Computed values

At the DFT (r2SCAN) level, the (001) surface plane of Ca4PdGa3 (No. 25) (terminated by Ca over Ga, Ga, Ca and Ca) shows a work function Φ of 2.78 eV.

According to DFT (r2SCAN), the (100) surface of Cr2IrB2 (Pnnm) (ending in Cr over IrB2) has a work function Φ of 4.66 eV.

At the DFT (r2SCAN) level, the (01-12) surface plane of Rh3In2S2 shandite (terminated by RhIn2 over S) shows a work function Φ of 4.24 eV.

According to DFT (r2SCAN), the (100) surface plane of ZrRh2Pt (No. 123) (terminated by ZrRh over RhPt) has a work function Φ of 4.53 eV.